Calculated properties

crystal	space group	system	functional	remark	result	expt.
zinc blende indium(III) phosphide	No. 216	+2% biaxial strain in the (111) plane	PW91	-	E(ε) − E(0) 8.170 meV atom⁻¹; mean in-plane normal stress in the tension-positive convention 2.428 GPa	-
2H-SiC	P63mc	-2.4% uniaxial strain along [0001]	PBE0@PBE	-	theoretical minimum direct band gap 5.548 eV	unstrained SiC (cubic, F-43m): smallest direct gap = 6.0 eV (300 K)
body-centered tetragonal indium	-	+3% uniaxial strain along [100], other dimensions held	AM05	doubtful	E(ε) − E(0) 2.143 meV atom⁻¹	-
CsCl (cesium chloride)	No. 216	-	PBE+D3	-	formation energy per atom -2.03 eV/atom	CsCl (CsCl type, Pm-3m): formation enthalpy = -433 kJ/mol, or -2.244 eV/atom (298 K)